When the reaction RuO4 → RuO3* + O* at a full inhibitor layer of acetylacetone (enol) (bound by Hacac → C5H7O2* + ½ H2; 3.4 per nm²) on clean (100)-oriented TiN surface (1.78 nm² cell) is calculated with r2SCAN+rVV10 (remark: not checked against measurements), the reaction energy (from the separated reactants to the adsorbed products) is -3.35 eV.

We ran DFT-r2SCAN on Rh on Si's site in β-Si3N4 [P63/m] (net spin 0 μB at charge -3 and 1 μB at charge -4) (remark: one charge is never the lowest (negative U); the spin is unsure; an unsure charge correction; such barriers missed their lab check, and real ones can be far lower) and found that its classical capture barrier from the configuration-coordinate curves (electron capture at charge -3) is 0.01 eV, its Marcus capture barrier (electron capture at charge -3) is 0.00 eV and its Marcus capture barrier (hole capture at charge -4) is 2.13 eV.

We ran ωB97M-V//ωB97X-D3(BJ) on the gas-phase reaction SiH<sub>2</sub>F<sub>2</sub>⁻ → SiH<sub>2</sub>F⁻ + F (remark: not checked against measurements; the ion is at best metastable) and found that its dissociation energy at 0 K is 4.44 eV.

We ran HSE06 ΔSCF on r2SCAN+rVV10 geometries on a surface Al atom (bonded to F and 3 O, and to 2 F of the adsorbate; 3.4 Å below the adsorbate-free surface's top heavy atom) beside intact adsorbed WF6 on a-Al<sub>2</sub>O<sub>3</sub> (7.2 F/nm²) (coverage 0.90 per nm²) (remark: its lab check passed, but had no case like this; one small patch, and a learned potential made the glass; the surface is metastable, as it has a lower form; a bond of the surface opens) and found that its core-level Al 2p3/2 binding-energy shift (relative to the substrate's own line) is 0.34 eV.

We ran LAK on hexagonal LaPt<sub>5</sub> [P6/mmm] (r2SCAN structure) and found that its mean Fermi velocity is 5.57 ×10⁵ m/s.

We ran RPBE//r2SCAN+rVV10 on F-covered NiAl(110) at a coverage of 17.3 F atoms/nm², starting from the clean surface (0.92 nm² cell) (remark: a rebuilt layer, which a real surface needn't reach; r2SCAN+rVV10 missed its lab check on level shifts) and found that its work function is 5.22 eV and its change in work function from the unmodified surface is 0.60 eV.

When Ru migration by the vacancy mechanism in Ti2CN [I41/amd] (an ordered alloy, on Ti's site, paired with a vacancy of Ti) is calculated with optB86b-vdW on r2SCAN geometries (remark: not checked against measurements; activation energies built on it missed their lab check), the migration barrier (in all three dimensions) is 4.16 eV and the top of the highest hop in which the guest moves (above the lowest guest-vacancy pair) is 4.18 eV.

We ran r2SCAN+rVV10 on the reaction N (adatom) + P (top layer) → N (top layer) + P (adatom) (an adatom's exchange into the top layer) on clean InP(110) (1.47 nm² cell) and found that its zero-point correction to the reaction energy is 0.00 eV.

When atomic Cl adsorbed on hydroxylated wurtzite ZnO(10-10), with 3.0 terminal OH, 3.0 bridging OH and 3.0 H2O per nm² (coverage 0.75 per nm²) is calculated with RPBE-D3//r2SCAN+rVV10 (remark: not checked against measurements), the adsorption energy (negative if bound) is -0.93 eV and the adsorption energy (against half a free Cl2 molecule) is 0.37 eV.

When interstitial He atom at an intrinsic stacking fault (ISF) on (111) in cubic Si [Fd-3m] (charge 0, relative to its lowest site in the bulk) is calculated with r2SCAN (VASP) (remark: not checked against measurements), the site energy (1.6 Å from the fault's middle, beside 6 Si) is -0.343 eV, the site energy (4.3 Å from the fault's middle, beside 4 Si) is 0.008 eV and the site energy (10.6 Å from the fault's middle, beside 4 Si) is 0.000 eV.

We ran transition-state theory on optB88-vdW//r2SCAN+rVV10 on bis(ethylcyclopentadienyl)ruthenium adsorbed on a full inhibitor layer of trichloro(propyl)silane (bound by Si(nPr)Cl3 → SiC3H7Cl2* + Cl*; 2.0 per nm²), less one molecule per cell, on clean copper (111) surface (1.48 nm² cell, gas at 10 Pa) (remark: not checked against measurements; with estimated vibrations) and found that its log10 of the equilibrium fractional coverage by the intact molecule, ignoring reactions (250 °C) is -1.9.

We ran transition-state theory on optB88-vdW//r2SCAN+rVV10 on the reaction O-H* + Ru(cymene)(chd) → O-Ru(chd)(cymene·H)* (Ru(cymene)(chd) = (1,3-cyclohexadiene)(p-cymene)ruthenium) on amorphous HfO2 with 6.7 OH per nm² (1.19 nm² cell, gas at 10 Pa) (remark: r2SCAN+rVV10 missed its lab check on sticking probabilities; a lower path may exist; one patch of a glass that a learned potential made; the product can fall back, so it assumes a further step that takes 1 s; with estimated vibrations) and found that its log10 of the net rate per site in s⁻¹, ignoring competing reactions (150 °C) is -15.2, its log10 of the net rate per site in s⁻¹, ignoring competing reactions (250 °C) is -12.9, its log10 of the net rate per site in s⁻¹, ignoring competing reactions (350 °C) is -13.2 and its log10 of the net rate per site in s⁻¹, ignoring competing reactions (450 °C) is -13.6.

When the 180° domain wall on (10-10) in wurtzite GaN (the zigzag inversion boundary IDB*, at -2% biaxial strain across the polar axis) is calculated with r2SCAN+rVV10 (remark: this method missed its lab check), the expansion across the wall is 4 pm.

We ran HSE06 (partly with r2SCAN force constants) + T-matrix and Boltzmann transport on an antimony substitutional on gallium (Sb<sub>Ga</sub>) in zincblende GaAs [F-43m] (neutral) (remark: the same calculation in r2SCAN missed its lab check; rough, as its electronic state depends on the k-points; the force constants are rough) and found that its threshold defect concentration (lowering the lattice thermal conductivity at 300 K by 10%) is 1.4e+18 cm⁻³ and its threshold defect concentration (lowering the lattice thermal conductivity at 300 K by 50%) is 3.7e+19 cm⁻³.

When a chromium substitutional on silicon (Cr<sub>Si</sub>) in zincblende Si<sub>0.5</sub>Ge<sub>0.5</sub> (an ordered alloy, net spin 2 μB at charge 0 and 3 μB at charge -1) is calculated with DD-r2SCAN (remark: may be a broken-symmetry spin state; such barriers missed their lab check, and real ones can be far lower), the Marcus capture barrier (electron capture at charge 0) is 0.18 eV and the Marcus capture barrier (hole capture at charge -1) is 0.62 eV.

When the gas-phase reaction WOCl → WO + Cl is calculated with r2SCAN+rVV10//PBE0-D3(BJ) (remark: spin-orbit coupling is treated only roughly; a ground state's spin is unsure), the reaction enthalpy at 298 K is 484.4 kJ/mol.

When Ge-doped InP (F-43m, 7.3×10²⁰ cm⁻³, 3.7% of In sites substituted) (periodic array of neutral dopants, at the undoped r2SCAN+rVV10 lattice, site symmetry -43m) is calculated with DFT-r2SCAN (remark: not checked against measurements), the mean nearest-neighbor distance of Ge is 2.442 Å, the displacement of Ge from the lattice site is 0.00 Å and the mean nearest-neighbor distance of the replaced atom in the undoped host is 2.549 Å.

When the gas-phase dissociative electron attachment e⁻ + ScCp2 → ScCp⁻ + Cp is calculated with r2SCAN-D4//ωB97X-D3(BJ) (remark: not checked against measurements), the thermochemical threshold energy at 0 K is 3.81 eV.

We ran optB88-vdW//rev-vdW-DF2 on decomposition of surface-bound SiHOC(CH<sub>3</sub>)(CHC(CH<sub>3</sub>)(O)) to adsorbed acetylacetonate and adsorbed SiH on ruthenium (10-15) (acac: acetylacetonate) (remark: not checked against measurements; a bond is so stretched that an adsorbate may be little more than its pieces) and found that its reaction energy (each species adsorbed separately) is -0.52 eV.

We ran r2SCAN+rVV10 on non-polar orthorhombic (Pbcn) HfO2 with Lu on 12.5% of the cation sites and Nb on 12.5% of the cation sites (stress-free, one quasi-random Hf24Lu4Nb4O64 cell) (remark: not checked against measurements) and found that its calculated band gap (counting any defect levels) is 3.89 eV.

When the dissociative (e,2e) ionization of gas-phase Hf(NH<sub>2</sub>) to Hf⁺ and neutral NH<sub>2</sub> is calculated with CCSD(T)//ωB97X-D3(BJ) (remark: not checked against measurements; an atom's spin-orbit lowering may be too small), the thermochemical threshold energy at 0 K is 10.88 eV.

We ran optB88-vdW on rev-vdW-DF2 geometries on an ordered monolayer of the silanetriol C11H26O3Si (O-H* + R-Si(OH)3 → O-Si(OH)2R* + H2O, R = undecyl) on low-cristobalite SiO<sub>2</sub>(101) with single (non-geminal) silanols at an areal density of 4.9 nm⁻² (4.9 molecules per nm², 2 per cell) (remark: this kind of calculation missed its lab check; such changes were mostly too negative; the silanes aren't cross-linked) and found that its change in work function on coating (the step in the vacuum level, with no band bending) is -0.11 eV.

We ran HSE06 on r2SCAN geometries on an In atom (with a share of the trapped electrons; neighbours O at 2.14, 2.14, 2.20 and 2.31 Å; nearest metal Ga at 2.78 Å; 1.9 Å from the defect) at an O vacancy (charge 0; the missing O was bonded to 1 In, 1 Ga and 1 Zn; nearest metals Ga at 1.5 Å, In at 1.9 Å, Zn at 2.2 Å, Ga at 3.3 Å and Ga at 3.4 Å) in reduced-density amorphous InGaZnO<sub>4</sub> (ρ = 4.75 g cm⁻³) (remark: such values missed their lab check, which had only other elements; a learned potential made the glass; the sign means little, as η is near 1) and found that its quadrupole coupling C_Q of ¹¹⁵In is 229 MHz and its field-gradient asymmetry η is 0.93.

When the gas-phase ion-pair formation e⁻ + Ru(acac) → Ru⁺ + acac⁻ + e⁻ (acac: acetylacetonato) is calculated with ωB97M-V//ωB97X-D3(BJ) (remark: not checked against measurements; a ground state's spin is unsure; an atom's spin-orbit lowering may be too small), the thermochemical threshold energy at 0 K is 7.63 eV.

When the reaction Si2H6(g) → SiH3* + SiH3* (dissociative adsorption) at the two atoms of one dimer (bare Si and bare Si) on otherwise H-covered Si0.25Ge0.75(001)-2×1 (2.51 nm² cell) is calculated with r2SCAN+rVV10 (remark: one random arrangement of the alloy), the length of the new Si-Si bond in the product (shorter of two) is 2.33 Å and the length of the new Si-Si bond in the product (longer of two) is 2.33 Å.

We ran HSE06 + transition-state theory with a kT/h prefactor on near-interfacial nitrogen vacancy in the Al<sub>2</sub>SiO<sub>5</sub>/GaN(0001) system (1.5 Å into the GaN from interface 1, the Ga face, (0001), of GaN against Al2SiO5, total charge +2, reaction: H in the N vacancy → the vacancy + H on a nearby anion) (remark: one path at one site in one model; not checked against measurements) and found that its log10 of the zero-point-corrected forward rate per second (at 125 °C) is -13.8, its log10 of the zero-point-corrected forward rate per second (at 400 °C) is -2.7, its log10 of the zero-point-corrected reverse rate per second (at 125 °C) is -1.8 and its log10 of the zero-point-corrected reverse rate per second (at 400 °C) is 4.4.

When an In atom (bonded to 5 O; 3.27 Å from the defect) at interstitial H (charge -1; as H on metal; nearest metals Zn at 1.6 Å, In at 2.0 Å, Zn at 3.0 Å, Ga at 3.1 Å and Zn at 3.2 Å) in amorphous In-Ga-Zn-O (In:Ga:Zn = 5:1:6) is calculated with HSE06 on r2SCAN geometries (remark: such values missed their lab check, which had only other elements; a learned potential made the glass; usually not the lowest form at this charge), the quadrupole coupling C_Q of ¹¹⁵In is 367 MHz.

We ran ωB97M-V//PBE0-D3(BJ) on gaseous SnCl2 and found that its ground-state spin multiplicity is 1.

We ran RPBE ΔSCF on r2SCAN+rVV10 geometries on an N atom (bonded to 2 C and Zr; one of 2 alike) of intact adsorbed Zr(NMe2)4 on Ir(111) surface with a 1/4 ML (2×2) oxygen overlayer in fcc hollow sites (coverage 0.98 per nm²) (remark: not checked against measurements) and found that its core-level N 1s binding-energy shift (relative to N bonded to 2 C and Zr in gaseous Zr(NMe2)4, after adding the adsorbate-free surface's work function) is 0.09 eV.

When an O atom (bonded to 1 In and 2 Ga at 1.87 to 2.11 Å) (the lower in coupling of 2 such) in a-In-Ga-O (cation ratio In:Ga = 1:5) (defect-free, quenched sample 1) is calculated with r2SCAN with semicore states (remark: such values missed their lab check; a learned potential made the glass), the quadrupole coupling C_Q of ¹⁷O is 4.27 MHz.

When monolayer SnSe (SnS type) (at +1% biaxial strain, relaxed from a polar start) is calculated with DFT-PBEsol (remark: not checked against measurements), the 2D stress along the armchair axis (positive if tensile) is 0.56 N/m and the 2D stress along the zigzag axis (positive if tensile) is 0.72 N/m.

When orthorhombic ZrSi [Cmcm] (0.2 at.% excess Si) is calculated with PBEsol + transition-state theory with r2SCAN vibrations (remark: the same calculation in r2SCAN missed its lab check on diffusion in compounds; a lower path may exist), the Arrhenius activation energy at 300 °C of the net-transport (not tracer) diffusivity of whole formula units (along b) is 5.61 eV, the log10 of the net-transport (not tracer) diffusivity of whole formula units in cm²/s at 100 °C (along b) is -75.5, the log10 of the net-transport (not tracer) diffusivity of whole formula units in cm²/s at 300 °C (along b) is -49.1 and the log10 of the net-transport (not tracer) diffusivity of whole formula units in cm²/s at 400 °C (along b) is -41.7.